Task: estimate the PBEsol result for the Co-Pd compound CoPd3 (P4/mmm, no. 123) (remark: doubtful).
Answer: Fermi velocity averaged over the Fermi surface 3.548 10⁵ m/s

Task: estimate the GAM result for the Mn-Co compound Mn3Co (Pm-3m, no. 221) (remark: doubtful).
Answer: Fermi velocity averaged over the Fermi surface 2.541 10⁵ m/s, G_H 150.7 GPa, modulus of elasticity (Hill average) 380.1 GPa, elastic modulus C11 364.7 GPa, elastic modulus C12 215.8 GPa and elastic modulus C44 240.7 GPa